1. 2D heterostructure WSe₂/BiBrTe: r²SCAN+rVV10 with HSE06 band edges conduction band offset Ec(WSe₂) − Ec(BiBrTe) 0.968 eV
2. cubic TiTc(100)/tetragonal ScVO₄(110) contact: r²SCAN+rVV10 with HSE06 band edges (remark: this method failed a lab check: a barrier's change between two metals on one substrate) n-type barrier height 0.399 eV, p-type barrier height 3.74 eV
3. Fm-3m KCl(100) on I4/mmm Ba2HfS4(001): r²SCAN+rVV10 with HSE06 band edges valence band offset Ev(KCl) − Ev(Ba₂HfS₄) -2.60 eV, conduction band offset Ec(KCl) − Ec(Ba₂HfS₄) 2.37 eV
4. I4/mcm Pt3Ge(101) on Fm-3m Au(100): r²SCAN+rVV10 W_sep 2.72 J/m², shortest nearest-neighbour distance across the interface 2.53 Å, Φ(Pt₃Ge) − Φ(Au) 0.156 eV